compound  space group  system  theory  CQ(¹⁷O) [MHz]  spin-up minus spin-down electron count in the atom's Voronoi cell [electrons]
monoclinic HfO2  No. 14  substitutional Tc on the Hf site, charge +1, spin 1, about C1 symmetry, nucleus: O with 1 Tc at 1.97 Å and 2 Hf at 2.11 to 2.15 Å, 1.97 Å from the atom with the most spin  r2SCAN on HSE06 geometries  -4.74  0.120